First-principles data

Calculations on a two-dimensional crystal of ZrSeTe (+3% in-plane biaxial strain) with DFT-PBE (remark: doubtful) yield an ionization potential (IP) of 5.02 eV.
With DFT-r2SCAN, we obtain for a sheet of Ge4NH4Cl (remark: doubtful) an ionization potential (IP) of 4.81 eV.
Calculations on a two-dimensional crystal of Sb2Te2Se (+2% in-plane biaxial strain) with HSE06@PBE yield an ionization potential (IP) of 5.25 eV.
With DFT-HSE06, we obtain for a two-dimensional crystal of HfSnS4 an ionization potential (IP) of 7.26 eV.
With DFT-PBE, we obtain for a two-dimensional crystal of Bi3InSe3Te3 (remark: doubtful) an ionization potential (IP) of 5.60 eV.
Calculations on a two-dimensional crystal of ordered W0.5Mo0.5Te2 (+1% in-plane biaxial strain) with RPBE yield an ionization potential (IP) of 4.72 eV.
With DFT-PBE, we obtain for a sheet of ZrSn3S8 (+2.4% biaxial strain in its plane) an ionization potential (IP) of 6.78 eV.
With HSE03, we obtain for a two-dimensional crystal of TiZr2S6 (uniaxially strained in-plane by -2.4%, normal to a shortest lattice vector) an ionization potential (IP) of 6.39 eV.
With DFT (LDA), we obtain for a two-dimensional crystal of ordered Sb2Se1.5Te1.5 (+1.5% in-plane biaxial strain) an ionization potential (IP) of 5.28 eV.
Calculations on a two-dimensional crystal of BAs with DFT-PBE yield an ionization potential (IP) of 4.97 eV.
Calculations on a sheet of HfSe2 (on the lattice of HfS2) with DFT-PBE yield an ionization potential (IP) of 5.23 eV.
Calculations on a sheet of WMoO6 (+1.6% biaxial strain in its plane) with DFT (LDA) (remark: doubtful) yield an ionization potential (IP) of 8.30 eV.